{"compound": "HF-induced Si–H bond breaking in the SiGe model cluster SiH(GeH3)2–H in water", "system": "1 M etchant, 3 more waters treated explicitly, associative channel", "method": "r²SCAN-D4/SMD//B3LYP-D4", "remark": "this method missed its lab check; in ωB97M-V/SMD it lies below a neighboring minimum, so is no barrier from that side", "free energy of activation from the separated reactants to the first transition state at 25 °C (Si–F bond formation with 2 hydrogen transfers) [kJ/mol]": 66.3}
{"compound": "aqueous cleavage of the Si-O bond of Si(OH)2-O in the ring Si(OH)2O(Si(OH)2O) (a cluster model of strained SiO2) by H3PO4", "system": "1 M etchant, 3 more waters treated explicitly, associative channel", "method": "r²SCAN-D4/SMD//B3LYP-D4", "remark": "this method missed its lab check; in ωB97M-V/SMD it lies below a neighboring minimum, so is no barrier from that side; a structure keeps a stray imaginary mode", "Gibbs energy of activation Δ‡G for TS1 measured from the isolated reactants (formation of the Si-O bond, 25 °C) [kJ/mol]": 13.0}
{"compound": "the aqueous cleavage of the Si-F bond of SiH2(SiH3)-F (a cluster model of silicon after a halogen's etch) by water", "system": "3 further explicit waters, in pure water, associative path", "method": "DLPNO-CCSD(T)/CBS//B3LYP-D4 plus ωB97M-V/SMD solvation", "remark": "this method missed its lab check; no saddle was found, so a constrained structure stands in for it", "Gibbs energy of activation Δ‡G for TS1 measured from the isolated reactants (formation of the Si-O bond, 25 °C) [kJ/mol]": 24.6}
{"compound": "the aqueous cleavage of the Si-Ge bond of Si(GeH3)2(OH)-GeH3 (a cluster model of SiGe) by water", "system": "3 further explicit waters, in pure water, associative path", "method": "LC-ωPBE-D3(BJ)/SMD//B3LYP-D4", "remark": "this method missed its lab check; in ωB97M-V/SMD it lies below a neighboring minimum, so is no barrier from that side", "ΔG at 25 °C from the separated reactants to the first transition state (Si–O bond formation with hydrogen transfer) [kJ/mol]": 87.6, "Gibbs free energy change at 25 °C from the separated reactants to transition state 4 (H-transfer step) [kJ/mol]": 77.6}
{"compound": "the aqueous cleavage of the Si-O bond of Si(OH)3-OTi(OH)3 (a cluster model of a silicate of Ti) by water (helped by H3PO4)", "system": "3 further explicit waters, etchant at 1 mol/L, associative path", "method": "PBE0-D3(BJ)/SMD//B3LYP-D4", "remark": "this method missed its lab check; in ωB97M-V/SMD it lies below a neighboring minimum, so is no barrier from that side; includes the metal's uptake of water; the metal may hold too few waters; forms with a further bridge, which can be much lower, were left out", "Gibbs energy of activation Δ‡G for TS1 measured from the isolated reactants (formation of the Si-O bond, 25 °C) [kJ/mol]": 52.4}
{"compound": "oxidation of the Ge–H bond in the Ge cluster model Ge(GeH3)2F-H by peracetic acid in aqueous solution", "system": "reactants plus 3 explicit H2O, etchant conc. 1 M, multistep oxidative route", "method": "ωB97M-V/SMD//B3LYP-D4", "remark": "this method missed its lab check; no saddle was found, so a constrained structure stands in for it", "Gibbs energy of activation Δ‡G for TS1 measured from the isolated reactants (formation of the Ge-O bond, 25 °C) [kJ/mol]": 29.0}
{"compound": "HF-induced splitting of Si(OSiH3)F2-OSiH3 (SiO2 model cluster) at its Si–O bond under aqueous conditions", "system": "1 further explicit water, etchant at 1 mol/L, associative path", "method": "DLPNO-CCSD(T)/CBS//B3LYP-D4 plus ωB97M-V/SMD solvation", "remark": "this method missed its lab check; in ωB97M-V/SMD it lies below a neighboring minimum, so is no barrier from that side", "ΔG at 25 °C from the separated reactants to the first transition state (Si–F bond formation with hydrogen transfer) [kJ/mol]": 58.6}
{"compound": "reaction in which H2O2 in water oxidizes the silicon–germanium bond of the SiGe model cluster SiH3-GeH3", "system": "reactants plus 3 explicit H2O, etchant conc. 1 M, multistep oxidative route", "method": "r²SCAN-D4/SMD//B3LYP-D4", "remark": "this method missed its lab check; in ωB97M-V/SMD it lies below a neighboring minimum, so is no barrier from that side", "free energy of activation from the separated reactants to the first transition state at 25 °C (Si–O bond formation with 2 hydrogen transfers) [kJ/mol]": 81.4}
{"compound": "aqueous cleavage of the Ge-H bond of GeH(GeH3)2-H (a cluster model of germanium) by OH⁻ with N(CH3)4⁺", "system": "reactants plus 3 explicit H2O, preformed etchant complex conc. 1 M, direct non-adduct route", "method": "r²SCAN-D4/SMD//B3LYP-D4", "remark": "this method missed its lab check; no saddle was found, so a constrained structure stands in for it", "ΔG‡ of the first step (concerted Ge–O formation and Ge–H cleavage) measured from the separated reactants at 25 °C [kJ/mol]": 116.7}
{"compound": "the aqueous cleavage of the Si-H bond of SiH2(GeH3)-H (a cluster model of SiGe) by HF", "system": "3 further explicit waters, etchant at 1 mol/L, associative path", "method": "ωB97M-V/C-PCM//B3LYP-D4", "remark": "this method missed its lab check; in ωB97M-V/SMD it lies below a neighboring minimum, so is no barrier from that side", "free energy of activation from the separated reactants to the first transition state at 25 °C (Si–F bond formation with 2 hydrogen transfers) [kJ/mol]": 81.1}
{"compound": "the aqueous cleavage of the Ge-N bond of Ge(OH)3-NHGe(OH)3 (a cluster model of the oxidised surface of a nitride of Ge) by HF2⁻", "system": "3 further explicit waters, etchant at 1 mol/L, associative path", "method": "r²SCAN-D4/SMD//B3LYP-D4", "remark": "this method missed its lab check; in ωB97M-V/SMD it lies below a neighboring minimum, so is no barrier from that side", "Gibbs energy of activation Δ‡G for TS1 measured from the isolated reactants (formation of the Ge-F bond, 25 °C) [kJ/mol]": 10.6}
{"compound": "Si-Si scission by F⁻(aq) (Si model cluster: Si(SiH3)(OH)F-SiH3)", "system": "1 M etchant, 3 more waters treated explicitly, associative channel", "method": "ωB97M-V/C-PCM//B3LYP-D4", "remark": "this method missed its lab check; in ωB97M-V/SMD it lies below a neighboring minimum, so is no barrier from that side", "Gibbs energy of activation Δ‡G for TS1 measured from the isolated reactants (formation of the Si-F bond, 25 °C) [kJ/mol]": 9.3}
{"compound": "Ge-Ge bond cleavage in GeH(GeH3)2-GeH3 (a cluster model of germanium) by OH⁻ in aqueous solution", "system": "3 additional explicit water molecules, 1 M etchant, direct pathway without adduct formation", "method": "LC-ωPBE-D3(BJ)/SMD//B3LYP-D4", "remark": "this method missed its lab check; no saddle was found, so a constrained structure stands in for it; in ωB97M-V/SMD it lies below a neighboring minimum, so is no barrier from that side", "Gibbs free energy of the first transition state (Ge-O bond formation and Ge-Ge bond cleavage) relative to the separated reactants at 25 °C [kJ/mol]": 106.0}
{"compound": "aqueous oxidation of the Si-Si bond of Si(AsH2)(SiH3)(OH)-SiH3 (a cluster model of silicon with arsenic) by H2O2", "system": "reactants plus 3 explicit H2O, etchant conc. 1 M, multistep oxidative route", "method": "PBE0-D3(BJ)/SMD//B3LYP-D4", "remark": "this method missed its lab check; in ωB97M-V/SMD it lies below a neighboring minimum, so is no barrier from that side", "ΔG at 25 °C from the separated reactants to the first transition state (Si–O bond formation with hydrogen transfer) [kJ/mol]": 65.8}
{"compound": "aqueous cleavage of the Si-H bond of Si(SiH3)(CH3)(OH)-H (a cluster model of silicon with carbon) by water", "system": "associative route in pure H₂O, 3 explicit waters in addition to the reactants", "method": "r²SCAN-D4/SMD//B3LYP-D4", "remark": "this method missed its lab check; in ωB97M-V/SMD it lies below a neighboring minimum, so is no barrier from that side", "ΔG at 25 °C from the separated reactants to the first transition state (Si–O bond formation with hydrogen transfer) [kJ/mol]": 91.0}
{"compound": "hydrolytic P–O scission by H3O⁺(aq) in PO(OH)2-OPO(OH)2 (PSG cluster model)", "system": "1 M etchant, 3 more waters treated explicitly, associative channel", "method": "DLPNO-CCSD(T)/CBS//B3LYP-D4 plus ωB97M-V/SMD solvation", "remark": "this method missed its lab check; in ωB97M-V/SMD it lies below a neighboring minimum, so is no barrier from that side; probably too high, as the hydronium must stay beside the bond", "ΔG at 25 °C from the separated reactants to the first transition state (P–O bond formation with hydrogen transfer) [kJ/mol]": 78.9}
{"compound": "silicon–chlorine bond scission in SiH3-Cl on reaction with HF2⁻ under aqueous conditions", "system": "1 M etchant, 3 more waters treated explicitly, associative channel", "method": "ωB97M-V/SMD//B3LYP-D4", "remark": "this method missed its lab check; no saddle was found, so a constrained structure stands in for it", "Gibbs energy of activation Δ‡G for TS1 measured from the isolated reactants (formation of the Si-F bond, 25 °C) [kJ/mol]": 24.6, "free energy of the second transition state (Si–Cl bond breaking) relative to the isolated reactants at 25 °C [kJ/mol]": -6.7}
{"compound": "the aqueous oxidation of the Si-Si bond of SiF2-Si on an edge of a ten-atom cage cut from silicon and capped with H, as on a (100) face (a cluster model of silicon) by HO2⁻", "system": "3 further explicit waters, etchant at 1 mol/L, multistep oxidation", "method": "ωB97M-V/C-PCM//B3LYP-D4", "remark": "this method missed its lab check; no saddle was found, so a constrained structure stands in for it", "Gibbs energy of activation Δ‡G for TS1 measured from the isolated reactants (formation of the Si-O bond, 25 °C) [kJ/mol]": 28.0}
{"compound": "the aqueous cleavage of the Si-N bond of Si(CH3)(OH)2-NHSiH3 (a cluster model of SiCN) by water", "system": "3 further explicit waters, in pure water, associative path", "method": "ωB97M-V/SMD//B3LYP-D4", "remark": "this method missed its lab check; in ωB97M-V/SMD it lies below a neighboring minimum, so is no barrier from that side", "ΔG at 25 °C from the separated reactants to the first transition state (Si–O bond formation with hydrogen transfer) [kJ/mol]": 97.3, "ΔG(separated reactants → TS2) for Si–N bond cleavage with 2 transfers of H at 25 °C [kJ/mol]": 96.6}
{"compound": "In–As bond oxidation in In(OH)2(H2O)-AsH2 (InAs model cluster) by aqueous HO2⁻", "system": "reactants plus 3 explicit H2O, etchant conc. 1 M, multistep oxidative route", "method": "ωB97M-V/C-PCM//B3LYP-D4", "remark": "this method missed its lab check; probably too high, as this functional overestimates saddles with a long O-O bond; includes the metal's uptake of water; the metal may hold too few waters", "Gibbs energy of the first transition state relative to the separated reactants (As-O forms and O-O breaks, 25 °C) [kJ/mol]": 60.2}
{"compound": "the aqueous cleavage of the Ge-O bond of Ge(OH)F2-OGe(OH)3 (a cluster model of GeO2) by HF with H3O⁺", "system": "3 further explicit waters, etchant at 1 mol/L, its parts already together, associative path", "method": "PBE0-D3(BJ)/SMD//B3LYP-D4", "remark": "this method missed its lab check; in ωB97M-V/SMD it lies below a neighboring minimum, so is no barrier from that side", "ΔG at 25 °C from the separated reactants to the first transition state (Ge–F bond formation with hydrogen transfer) [kJ/mol]": 25.7, "Gibbs free energy of TS3 (H transfer) relative to the separated reactants at 25 °C [kJ/mol]": -10.5}
{"compound": "HF-mediated Si–O bond hydrolysis in Si(OH)2F–OSi(OH)3 (SiO2 cluster model) in water", "system": "1 M etchant, 3 more waters treated explicitly, associative channel", "method": "LC-ωPBE-D3(BJ)/SMD//B3LYP-D4", "remark": "this method missed its lab check; in ωB97M-V/SMD it lies below a neighboring minimum, so is no barrier from that side", "Gibbs energy of activation Δ‡G for TS1 measured from the isolated reactants (formation of the Si-O bond, 25 °C) [kJ/mol]": 48.6}
{"compound": "wet-etch step in which aqueous OH⁻ breaks the Ge-O bond of the GeO2 cluster model Ge(OH)F2-OGe(OH)3", "system": "1 M etchant, 3 more waters treated explicitly, associative channel", "method": "PBE0-D3(BJ)/SMD//B3LYP-D4", "remark": "this method missed its lab check; in ωB97M-V/SMD it lies below a neighboring minimum, so is no barrier from that side", "Gibbs energy of activation Δ‡G for TS1 measured from the isolated reactants (formation of the Ge-O bond, 25 °C) [kJ/mol]": -19.3, "free energy of the hydrogen-transfer transition state TS2 with respect to the isolated reactants at 25 °C [kJ/mol]": -21.1, "Gibbs free energy of TS3 (2 H transfers) relative to the separated reactants at 25 °C [kJ/mol]": -38.0}
{"compound": "H2O2-mediated Si–Si oxidation in water at the Si(OH)F-Si edge unit of a Si(100) cluster model (ten-atom Si cage, dangling bonds saturated with hydrogen)", "system": "reactants plus 3 explicit H2O, etchant conc. 1 M, multistep oxidative route", "method": "ωB97M-V/SMD//B3LYP-D4", "remark": "this method missed its lab check; in ωB97M-V/SMD it lies below a neighboring minimum, so is no barrier from that side", "ΔG at 25 °C from the separated reactants to the first transition state (Si–O bond formation with hydrogen transfer) [kJ/mol]": 42.4}
{"compound": "water-induced Si–Ge bond scission in aqueous SiH(OH)2-GeH3 (a molecular model of SiGe)", "system": "associative route in pure H₂O, 3 explicit waters in addition to the reactants", "method": "r²SCAN-D4/SMD//B3LYP-D4", "remark": "this method missed its lab check; in ωB97M-V/SMD it lies below a neighboring minimum, so is no barrier from that side", "Gibbs energy of activation Δ‡G for TS1 measured from the isolated reactants (formation of the Si-O bond, 25 °C) [kJ/mol]": 50.5, "Gibbs free energy of TS3 (H transfer) relative to the separated reactants at 25 °C [kJ/mol]": 49.4, "Gibbs free energy change at 25 °C from the separated reactants to transition state 4 (H-transfer step) [kJ/mol]": 28.6}
{"compound": "Ge–Ge bond oxidation in GeH2(OH)-GeH3 (a germanium cluster model) by H2O2 in aqueous solution", "system": "reactants plus 3 explicit H2O, etchant conc. 1 M, multistep oxidative route", "method": "ωB97M-V/C-PCM//B3LYP-D4", "remark": "this method missed its lab check; in ωB97M-V/SMD it lies below a neighboring minimum, so is no barrier from that side", "free energy of activation from the separated reactants to the first transition state at 25 °C (Ge–O bond formation with 2 hydrogen transfers) [kJ/mol]": 99.6}
{"compound": "aqueous oxidation of the Si-H bond of Si(SiH3)(CH3)(OH)-H (a cluster model of silicon with carbon) by H2O2", "system": "reactants plus 3 explicit H2O, etchant conc. 1 M, multistep oxidative route", "method": "PBE0-D3(BJ)/SMD//B3LYP-D4", "remark": "this method missed its lab check; in ωB97M-V/SMD it lies below a neighboring minimum, so is no barrier from that side", "free energy of activation from the separated reactants to the first transition state at 25 °C (Si–O bond formation with 2 hydrogen transfers) [kJ/mol]": 85.5}
{"compound": "the aqueous cleavage of the Si-H bond of Si(GeH3)2F-H (a cluster model of SiGe) by F⁻", "system": "3 further explicit waters, etchant at 1 mol/L, associative path", "method": "LC-ωPBE-D3(BJ)/SMD//B3LYP-D4", "remark": "this method missed its lab check; no saddle was found, so a constrained structure stands in for it", "Gibbs energy of activation Δ‡G for TS1 measured from the isolated reactants (formation of the Si-F bond, 25 °C) [kJ/mol]": 33.1}
{"compound": "the aqueous cleavage of the Ge-Ge bond of GeH2F-GeH3 (a cluster model of germanium) by HF2⁻", "system": "3 further explicit waters, etchant at 1 mol/L, associative path", "method": "ωB97M-V/SMD//B3LYP-D4", "remark": "this method missed its lab check; no saddle was found, so a constrained structure stands in for it", "Gibbs energy of activation Δ‡G for TS1 measured from the isolated reactants (formation of the Ge-F bond, 25 °C) [kJ/mol]": 32.4}
{"compound": "HF attack on cyclic SiF2O(SiH2O) (a molecular model of strained SiO2) in aqueous solution with cleavage of the Si–O bond at SiF2-O", "system": "1 M etchant, 3 more waters treated explicitly, associative channel", "method": "ωB97M-V/SMD//B3LYP-D4", "remark": "this method missed its lab check; no saddle was found, so a constrained structure stands in for it", "free energy of activation from the separated reactants to the first transition state at 25 °C (Si–O bond formation with 2 hydrogen transfers) [kJ/mol]": 33.0}
{"compound": "wet-etch step in which aqueous OH⁻ breaks the Ge-Si bond of the SiGe cluster model GeH(SiH3)2-SiH3", "system": "3 additional explicit water molecules, 1 M etchant, direct pathway without adduct formation", "method": "r²SCAN-D4/SMD//B3LYP-D4", "remark": "this method missed its lab check; no saddle was found, so a constrained structure stands in for it", "ΔG‡ of the first step (concerted Ge–O formation and Ge–Si cleavage) measured from the separated reactants at 25 °C [kJ/mol]": 132.3}
{"compound": "the aqueous cleavage of the Si-H bond of Si(GeH3)2(OH)-H (a cluster model of SiGe) by water", "system": "3 further explicit waters, in pure water, associative path", "method": "LC-ωPBE-D3(BJ)/SMD//B3LYP-D4", "remark": "this method missed its lab check; in ωB97M-V/SMD it lies below a neighboring minimum, so is no barrier from that side", "free energy of activation from the separated reactants to the first transition state at 25 °C (Si–O bond formation with 2 hydrogen transfers) [kJ/mol]": 88.3}